First-principles data

## lanthanum iridium germanide (LaIrGe₃) (space group I4mm)
r2SCAN meta-GGA results
electrical resistivity at 300 K: 26 μΩ cm

## AuTl2 (space group I4/mcm)
r2SCAN meta-GGA results
electrical resistivity at 300 K: 46 μΩ cm

## ThSnSe (space group P4/nmm)
GGA-PBEsol results
electrical resistivity at 300 K: 12 μΩ cm

## Zr3NiO (space group Cmcm)
r2SCAN meta-GGA results
electrical resistivity at 300 K: 68 μΩ cm

## potassium barium niobium oxide (KBaNb₂O₆) (space group P4/mmm)
r2SCAN meta-GGA results
electrical resistivity at 300 K: 21 μΩ cm

## ScCoAl5 (space group P4/mmm)
r2SCAN meta-GGA results
electrical resistivity at 300 K: 11 μΩ cm

## NbSiSb (space group P4/nmm)
GGA-PBEsol results
electrical resistivity at 300 K: 18 μΩ cm

## Pa2CN (space group P4/mmm)
GGA-PBEsol results
electrical resistivity at 300 K: 11 μΩ cm

## C15 CaPt₂
r2SCAN meta-GGA results
electrical resistivity at 300 K: 25 μΩ cm

## CeCo2B2C (space group I4/mmm)
r2SCAN meta-GGA results
electrical resistivity at 300 K: 34 μΩ cm

## zirconium beryllium hydride (ZrBe₂H₂) (space group P3̄m1)
r2SCAN meta-GGA results
electrical resistivity at 300 K: 16 μΩ cm

## hafnium titanium zinc boride (HfTiZnB₂) (space group Amm2)
r2SCAN meta-GGA results
electrical resistivity at 300 K: 14 μΩ cm